Relaxed structures from a DFT study of interstitial B at the 90° Shockley partial in C (Fd-3m)

They can include metastable forms and reference structures, such as a clean host or a free molecule. Learned potentials proposed many of the starting structures, and made any amorphous part.

The defect in the dipole's cell (BC576, charge -3), relaxed in r2SCAN:
577
Lattice="12.3639 -12.4029 0.0097 13.8274 12.4029 -0.0127 0 0 10.0687" pbc="T T T"
C 12.929 -10.568 0.018
C 14.338 -10.04 0.017
C 9.93 -8.506 0.012
C 14.279 -8.498 0.011
C 11.371 -7.986 0.011
C 15.699 -7.969 0.005
C 6.94 -6.445 0.01
C 11.342 -6.438 0.009
C 12.792 -5.931 0.007
C 12.804 -4.394 0.006
C 14.255 -3.896 0.004
C 5.401 -3.848 0.003
C 9.895 -3.837 0.005
C 14.315 -2.371 0.003
C 9.954 -2.285 0.007
C 15.764 -1.858 0
C 2.355 -1.817 0.016
C 11.466 -1.791 0.007
C 15.847 -0.388 0.005
C 24.059 -0.267 -0.001
C 2.195 -0.249 0.035
C 11.617 -0.245 0.017
C 13.101 0.25 0.007
C 0.708 0.265 0.021
C 4.979 0.315 0.045
C 17.924 1.686 0.011
C 13.261 1.794 0.008
C 22.397 1.808 0.005
C 4.835 1.89 0.005
C 8.998 1.931 0.014
C 14.771 2.285 0.009
C 19.395 2.273 0.027
C 23.828 2.347 0.001
C 10.432 2.378 0.003
C 14.837 3.836 0.006
C 19.336 3.832 0.015
C 10.489 3.904 -0.002
C 16.33 4.334 0.008
C 11.938 4.395 0
C 20.798 4.386 0.005
C 11.955 5.93 -0.003
C 16.332 5.904 0.003
C 13.403 6.438 -0.002
C 17.799 6.436 0.004
C 13.378 7.984 -0.004
C 17.769 8.005 -0.002
C 10.481 8.489 -0.01
C 14.818 8.502 -0.002
C 14.75 10.051 -0.001
C 11.832 10.563 -0.009
C 8.771 0.449 0.172
C 7.271 0.46 0.841
C 6.947 1.945 1.136
C 17.835 -6.447 1.246
C 20.712 -3.963 1.245
C 7.662 -3.808 1.234
C 20.675 -2.468 1.226
C 7.671 -2.23 1.203
C 9.257 -1.737 1.249
C 15.26 0.189 1.232
C 15.477 1.733 1.247
C 17.062 2.204 1.25
C 8.328 2.478 1.244
C 5.481 4.454 1.225
C 10.762 -10.573 1.276
C 12.183 -10.048 1.275
C 12.115 -8.502 1.272
C 16.425 -8.475 1.258
C 9.18 -7.989 1.274
C 13.546 -7.985 1.269
C 9.148 -6.428 1.267
C 13.52 -6.448 1.266
C 19.279 -5.959 1.251
C 6.191 -5.931 1.27
C 10.61 -5.914 1.269
C 14.959 -5.939 1.263
C 19.274 -4.463 1.252
C 10.618 -4.36 1.267
C 14.969 -4.414 1.262
C 6.172 -4.344 1.259
C 12.093 -3.863 1.267
C 16.41 -3.924 1.257
C 16.446 -2.403 1.252
C 3.126 -2.325 1.275
C 12.157 -2.318 1.27
C 17.873 -1.97 1.257
C 22.053 -1.867 1.256
C 4.586 -1.763 1.283
C 13.636 -1.824 1.265
C 13.761 -0.274 1.275
C 21.921 -0.288 1.27
C 4.435 -0.201 1.343
C 9.51 -0.188 1.31
C 20.492 0.218 1.276
C 2.892 0.29 1.305
C 10.964 0.281 1.283
C 24.74 0.258 1.262
C 20.194 1.741 1.31
C 11.103 1.831 1.266
C 2.715 1.852 1.269
C 12.573 2.323 1.264
C 21.628 2.325 1.281
C 4.102 2.4 1.258
C 17.075 3.793 1.255
C 12.644 3.867 1.259
C 21.556 3.876 1.267
C 8.348 3.962 1.25
C 18.57 4.328 1.27
C 9.786 4.431 1.254
C 14.117 4.366 1.259
C 9.796 5.944 1.252
C 14.131 5.916 1.257
C 18.548 5.917 1.263
C 11.233 6.45 1.253
C 15.594 6.429 1.257
C 11.211 7.983 1.25
C 15.566 7.987 1.256
C 12.639 8.501 1.252
C 17.02 8.523 1.257
C 12.575 10.046 1.25
C 13.993 10.57 1.254
C 13.852 12.142 1.258
C 18.156 -0.51 1.38
C 19.576 -0.533 2.141
C 7.367 -0.157 2.315
C 19.943 -1.978 2.425
C 6.207 2.47 2.432
C 12.933 -10.567 2.535
C 14.341 -10.037 2.535
C 9.933 -8.503 2.534
C 14.28 -8.498 2.528
C 11.375 -7.984 2.531
C 15.7 -7.975 2.522
C 6.934 -6.451 2.53
C 15.68 -6.453 2.52
C 11.346 -6.434 2.528
C 17.114 -5.95 2.512
C 8.403 -5.908 2.523
C 12.797 -5.928 2.526
C 12.81 -4.386 2.525
C 17.116 -4.447 2.515
C 8.398 -4.331 2.513
C 18.554 -3.98 2.519
C 14.268 -3.887 2.523
C 5.433 -3.818 2.523
C 9.889 -3.83 2.527
C 18.553 -2.509 2.51
C 22.794 -2.372 2.51
C 9.937 -2.275 2.531
C 14.33 -2.348 2.523
C 5.387 -2.221 2.515
C 15.787 -1.865 2.516
C 2.348 -1.819 2.528
C 11.457 -1.788 2.533
C 7.017 -1.696 2.45
C 15.912 -0.318 2.499
C 24.069 -0.268 2.524
C 2.189 -0.248 2.539
C 17.366 0.129 2.507
C 13.091 0.25 2.536
C 22.587 0.241 2.52
C 0.714 0.265 2.527
C 17.712 1.68 2.53
C 13.26 1.795 2.521
C 22.402 1.814 2.534
C 4.81 1.94 2.524
C 8.966 1.881 2.513
C 14.769 2.287 2.509
C 23.833 2.349 2.527
C 10.418 2.356 2.52
C 14.836 3.838 2.513
C 19.314 3.804 2.535
C 10.48 3.895 2.514
C 6.203 3.965 2.467
C 16.33 4.336 2.512
C 11.935 4.39 2.515
C 20.791 4.374 2.527
C 7.633 4.457 2.501
C 11.952 5.928 2.511
C 16.334 5.908 2.512
C 7.635 5.957 2.507
C 13.401 6.436 2.513
C 17.806 6.441 2.516
C 9.075 6.452 2.51
C 9.061 7.967 2.506
C 13.376 7.981 2.511
C 17.78 8.021 2.513
C 10.482 8.492 2.506
C 14.816 8.5 2.512
C 14.747 10.049 2.512
C 11.836 10.562 2.507
C 11.605 -0.243 2.552
C 8.818 0.32 2.552
C 19.362 2.176 2.573
C 5.029 0.444 2.697
C 6.519 0.454 3.375
C 19.324 -0.103 3.455
C 6.85 1.933 3.667
C 5.485 4.453 3.747
C 10.766 -10.577 3.797
C 12.186 -10.049 3.796
C 12.116 -8.502 3.791
C 16.425 -8.468 3.785
C 9.181 -7.983 3.793
C 13.547 -7.985 3.788
C 9.15 -6.426 3.785
C 13.522 -6.447 3.785
C 17.841 -6.442 3.767
C 6.186 -5.935 3.785
C 10.611 -5.912 3.786
C 14.961 -5.938 3.781
C 19.283 -5.947 3.776
C 10.62 -4.36 3.784
C 14.973 -4.413 3.781
C 19.279 -4.444 3.778
C 6.17 -4.349 3.779
C 12.097 -3.861 3.784
C 16.413 -3.923 3.778
C 20.702 -3.918 3.772
C 7.657 -3.81 3.77
C 16.459 -2.409 3.781
C 20.678 -2.379 3.761
C 3.116 -2.334 3.78
C 12.163 -2.317 3.786
C 7.662 -2.227 3.752
C 17.883 -1.949 3.786
C 22.07 -1.863 3.761
C 4.554 -1.764 3.778
C 13.646 -1.818 3.782
C 9.217 -1.738 3.809
C 17.999 -0.431 3.777
C 13.78 -0.271 3.785
C 21.934 -0.303 3.767
C 4.287 -0.194 3.84
C 15.261 0.218 3.772
C 2.843 0.284 3.808
C 10.912 0.288 3.819
C 24.761 0.254 3.776
C 11.093 1.832 3.785
C 15.451 1.765 3.774
C 2.712 1.856 3.787
C 12.57 2.324 3.778
C 16.992 2.257 3.769
C 21.638 2.346 3.814
C 4.103 2.416 3.785
C 8.292 2.397 3.754
C 17.049 3.818 3.773
C 8.331 3.926 3.759
C 12.642 3.868 3.774
C 21.56 3.883 3.789
C 18.55 4.334 3.78
C 9.777 4.414 3.768
C 14.115 4.367 3.773
C 9.79 5.937 3.767
C 14.13 5.916 3.771
C 18.542 5.919 3.776
C 11.232 6.442 3.767
C 15.592 6.427 3.772
C 11.212 7.973 3.763
C 15.564 7.984 3.77
C 12.642 8.495 3.767
C 17.015 8.518 3.771
C 12.581 10.04 3.766
C 14 10.567 3.771
C 13.87 12.14 3.774
C 9.362 -0.192 3.858
C 20.199 1.777 3.897
C 20.481 0.275 4.153
C 6.426 -0.177 4.83
C 14.282 -8.495 5.047
C 11.372 -7.987 5.05
C 15.703 -7.965 5.041
C 6.928 -6.453 5.048
C 11.344 -6.436 5.045
C 15.686 -6.441 5.039
C 8.4 -5.915 5.039
C 12.797 -5.927 5.044
C 17.125 -5.934 5.03
C 12.811 -4.383 5.043
C 17.135 -4.418 5.034
C 8.401 -4.342 5.028
C 14.271 -3.883 5.04
C 18.584 -3.926 5.039
C 5.4 -3.848 5.037
C 9.893 -3.838 5.04
C 18.61 -2.398 5.047
C 22.807 -2.405 5.022
C 5.339 -2.293 5.028
C 9.953 -2.285 5.043
C 14.333 -2.342 5.042
C 15.794 -1.853 5.037
C 11.466 -1.791 5.042
C 6.792 -1.723 4.962
C 15.928 -0.304 5.036
C 24.088 -0.279 5.025
C 17.415 0.171 5.019
C 22.638 0.201 5.005
C 13.104 0.253 5.042
C 17.684 1.723 5.017
C 13.257 1.8 5.039
C 4.835 1.89 5.039
C 8.998 1.931 5.048
C 14.755 2.299 5.036
C 6.209 2.45 4.964
C 10.432 2.379 5.037
C 14.828 3.846 5.035
C 19.28 3.822 5.049
C 10.489 3.906 5.031
C 6.199 3.955 4.995
C 16.317 4.348 5.034
C 7.633 4.446 5.014
C 11.938 4.396 5.032
C 20.773 4.368 5.042
C 7.636 5.949 5.018
C 11.955 5.93 5.029
C 16.326 5.909 5.033
C 9.074 6.45 5.022
C 13.403 6.436 5.03
C 17.795 6.437 5.034
C 9.061 7.967 5.023
C 13.379 7.981 5.029
C 17.768 8.005 5.03
C 10.489 8.477 5.017
C 14.819 8.5 5.031
C 14.752 10.049 5.032
C 11.844 10.55 5.021
C 12.935 -10.568 5.055
C 14.343 -10.038 5.053
C 9.927 -8.511 5.052
C 20.055 -1.894 5.093
C 2.357 -1.818 5.051
C 2.199 -0.249 5.071
C 11.618 -0.245 5.053
C 0.718 0.263 5.058
C 4.979 0.315 5.08
C 22.395 1.783 5.054
C 19.279 2.256 5.07
C 23.828 2.339 5.05
C 8.769 0.449 5.206
C 20.434 -0.405 5.494
C 7.27 0.46 5.875
C 7.669 -2.23 6.237
C 21.905 -0.424 6.166
C 6.947 1.945 6.17
C 10.767 -10.58 6.31
C 12.187 -10.05 6.311
C 12.117 -8.502 6.306
C 16.427 -8.474 6.293
C 9.16 -8.015 6.306
C 13.548 -7.983 6.304
C 9.135 -6.441 6.3
C 13.525 -6.443 6.301
C 17.839 -6.444 6.281
C 19.282 -5.957 6.286
C 6.184 -5.932 6.304
C 10.605 -5.921 6.303
C 14.967 -5.931 6.297
C 19.281 -4.459 6.291
C 10.615 -4.362 6.301
C 14.981 -4.399 6.296
C 6.169 -4.344 6.293
C 20.712 -3.962 6.312
C 12.094 -3.862 6.302
C 16.43 -3.903 6.293
C 7.66 -3.809 6.268
C 20.704 -2.468 6.333
C 16.48 -2.369 6.294
C 3.126 -2.325 6.31
C 12.158 -2.316 6.304
C 17.927 -1.891 6.294
C 22.105 -1.933 6.289
C 4.586 -1.763 6.317
C 13.644 -1.816 6.301
C 9.256 -1.738 6.283
C 13.774 -0.269 6.305
C 18.044 -0.331 6.27
C 9.508 -0.188 6.343
C 15.262 0.225 6.302
C 24.748 0.249 6.291
C 2.893 0.289 6.341
C 10.962 0.282 6.316
C 11.103 1.832 6.301
C 15.448 1.77 6.3
C 2.717 1.852 6.304
C 21.555 2.229 6.306
C 12.573 2.326 6.301
C 16.986 2.267 6.299
C 4.103 2.4 6.292
C 8.328 2.477 6.278
C 17.043 3.825 6.299
C 21.509 3.831 6.297
C 12.643 3.869 6.295
C 8.349 3.961 6.284
C 18.539 4.346 6.305
C 9.787 4.431 6.286
C 14.115 4.368 6.297
C 5.483 4.456 6.259
C 9.797 5.944 6.285
C 14.13 5.917 6.293
C 18.538 5.925 6.296
C 11.235 6.446 6.287
C 15.592 6.429 6.294
C 11.215 7.975 6.285
C 15.565 7.987 6.292
C 12.643 8.495 6.287
C 17.019 8.522 6.292
C 12.581 10.037 6.284
C 13.997 10.566 6.289
C 13.857 12.138 6.293
C 4.436 -0.201 6.378
C 19.901 1.714 6.359
C 19.506 0.161 6.46
C 7.367 -0.157 7.349
C 17.118 -5.945 7.544
C 17.123 -4.437 7.548
C 8.395 -4.334 7.545
C 18.562 -3.969 7.542
C 18.573 -2.485 7.549
C 5.387 -2.22 7.549
C 7.016 -1.696 7.484
C 24.046 -0.282 7.528
C 17.398 0.173 7.548
C 22.536 0.209 7.504
C 22.372 1.777 7.538
C 8.967 1.88 7.547
C 23.818 2.332 7.545
C 6.207 2.469 7.466
C 10.481 3.893 7.548
C 6.203 3.963 7.5
C 7.633 4.454 7.534
C 11.953 5.927 7.549
C 7.636 5.952 7.54
C 9.079 6.441 7.546
C 13.377 7.98 7.548
C 17.778 8.022 7.55
C 10.489 8.478 7.549
C 14.816 8.499 7.549
C 14.747 10.048 7.549
C 11.84 10.553 7.542
C 12.933 -10.568 7.569
C 14.341 -10.038 7.569
C 9.921 -8.517 7.561
C 14.281 -8.497 7.562
C 11.369 -7.99 7.562
C 15.702 -7.973 7.556
C 6.926 -6.455 7.56
C 11.342 -6.439 7.56
C 15.683 -6.449 7.553
C 8.397 -5.915 7.554
C 12.797 -5.928 7.558
C 12.811 -4.384 7.558
C 14.272 -3.881 7.555
C 5.431 -3.817 7.557
C 9.886 -3.833 7.559
C 22.808 -2.393 7.557
C 9.935 -2.276 7.563
C 14.335 -2.34 7.556
C 19.964 -1.952 7.606
C 2.347 -1.82 7.564
C 11.456 -1.788 7.566
C 15.798 -1.846 7.556
C 15.93 -0.298 7.568
C 2.188 -0.249 7.576
C 11.605 -0.243 7.579
C 0.71 0.263 7.562
C 8.818 0.32 7.585
C 13.092 0.251 7.57
C 17.675 1.723 7.579
C 13.26 1.797 7.564
C 4.81 1.939 7.558
C 14.768 2.291 7.57
C 19.275 2.26 7.6
C 10.418 2.355 7.555
C 14.834 3.841 7.561
C 19.277 3.826 7.576
C 16.324 4.341 7.564
C 11.935 4.39 7.552
C 20.771 4.363 7.556
C 16.331 5.91 7.557
C 13.401 6.435 7.551
C 17.802 6.445 7.555
C 9.068 7.946 7.551
C 5.029 0.443 7.732
C 19.654 -0.461 7.828
C 6.519 0.453 8.409
C 18.183 -0.475 8.646
C 6.85 1.932 8.702
C 10.754 -10.579 8.82
C 12.18 -10.052 8.824
C 12.113 -8.505 8.821
C 16.423 -8.47 8.819
C 9.176 -7.993 8.818
C 13.545 -7.986 8.82
C 9.146 -6.431 8.814
C 13.521 -6.447 8.817
C 17.838 -6.447 8.799
C 19.28 -5.955 8.805
C 6.188 -5.932 8.82
C 10.608 -5.916 8.817
C 14.961 -5.937 8.812
C 19.275 -4.458 8.808
C 10.618 -4.362 8.815
C 14.972 -4.409 8.812
C 6.17 -4.347 8.813
C 20.71 -3.955 8.814
C 12.094 -3.864 8.816
C 16.416 -3.915 8.807
C 7.657 -3.809 8.803
C 16.458 -2.388 8.812
C 20.674 -2.446 8.83
C 3.116 -2.334 8.816
C 12.16 -2.319 8.816
C 7.662 -2.227 8.785
C 17.895 -1.947 8.794
C 22.056 -1.868 8.806
C 4.554 -1.764 8.813
C 13.641 -1.822 8.816
C 9.217 -1.738 8.843
C 13.774 -0.271 8.812
C 21.921 -0.29 8.78
C 15.272 0.196 8.847
C 20.497 0.229 8.788
C 2.841 0.283 8.842
C 24.728 0.254 8.804
C 15.473 1.742 8.841
C 11.094 1.832 8.821
C 20.177 1.763 8.815
C 2.711 1.855 8.821
C 17.036 2.221 8.849
C 12.571 2.322 8.818
C 21.618 2.321 8.806
C 4.102 2.415 8.819
C 8.292 2.395 8.788
C 17.063 3.805 8.833
C 8.331 3.924 8.793
C 12.643 3.867 8.813
C 21.551 3.873 8.81
C 18.555 4.346 8.83
C 5.484 4.45 8.779
C 9.778 4.409 8.803
C 14.116 4.366 8.815
C 9.793 5.928 8.803
C 14.131 5.915 8.811
C 18.542 5.924 8.817
C 11.232 6.441 8.806
C 15.592 6.427 8.812
C 11.213 7.975 8.806
C 15.564 7.985 8.808
C 12.641 8.497 8.806
C 17.015 8.519 8.808
C 12.578 10.044 8.805
C 13.997 10.569 8.807
C 13.854 12.139 8.806
C 4.286 -0.194 8.875
C 9.363 -0.192 8.89
C 10.914 0.288 8.852
C 6.426 -0.177 9.864
C 6.793 -1.723 9.996
C 6.208 2.449 9.998
C 6.198 3.953 10.029
C 7.632 4.444 10.049
C 15.68 -6.448 10.071
C 8.406 -5.91 10.072
C 17.116 -5.945 10.061
C 17.119 -4.437 10.064
C 8.404 -4.34 10.061
C 18.557 -3.959 10.063
C 18.57 -2.463 10.062
C 22.789 -2.37 10.067
C 5.34 -2.293 10.062
C 19.964 -1.941 10.064
B 19.879 -0.296 10.061
C 18.341 0.173 10.054
C 22.589 0.239 10.062
C 7.635 5.946 10.052
C 9.078 6.438 10.056
C 9.064 7.945 10.056
